SnGe (Cm) by DFT-r2SCAN → minimum Sn–neighbor distance d_min 2.646 angstrom
SnO2 (C2/c) by DFT-PBE → minimum Sn–neighbor distance d_min 1.947 angstrom
HfSnO4 (P21/c) by DFT-r2SCAN → minimum Sn–neighbor distance d_min 2.055 angstrom
HfSnS4 (P21/c) by DFT-PBE → minimum Sn–neighbor distance d_min 2.569 angstrom